Computed values

GGA-PBEsol run on NpAlGa [P6/mmm], +3.6% biaxial strain in the (0001) plane finished: N(E) within ~0.4 eV of EF = 1.541 states/eV per atom, spin polarization ratio near the Fermi energy = 40.16 %, maximum spin magnetic moment on a single atom = 3.295 μ_B, strain energy Es = 24.33 meV per atom, average in-plane normal stress (+ tensile, − compressive) = 5.874 GPa
v2-sregTM run on Ti3TaNb2GeSi2 [No. 44] finished: N(E) within ~0.4 eV of EF = 0.765 states/eV per atom
LDA run on ordered HfS0.6Se1.2Te0.2 [No. 156] finished: N(E) within ~0.4 eV of EF = 0.167 states/eV per atom
GGA-PBEsol run on ordered Ba0.5Sr0.5Co2P4 [No. 123], at 6 gigapascals finished: N(E) within ~0.4 eV of EF = 0.545 states/eV per atom
r²SCAN run on Gd6TaO12 [No. 148] finished: N(E) within ~0.4 eV of EF = 0.226 states/eV per atom, spin polarization ratio near the Fermi energy = 95.30 %, maximum spin magnetic moment on a single atom = 6.725 μ_B
rev-vdW-DF2 run on Zr3W3C5 [No. 8] finished: N(E) within ~0.4 eV of EF = 0.373 states/eV per atom
rev-vdW-DF2 run on TaSn3S5Te3 [P3m1] finished: N(E) within ~0.4 eV of EF = 0.587 states/eV per atom
GGA-PBEsol run on ordered Mg2PdGa0.5Al0.5 [No. 189] (remark: doubtful: the k-mesh, or the interpolation on it, may be too coarse) finished: N(E) within ~0.4 eV of EF = 0.290 states/eV per atom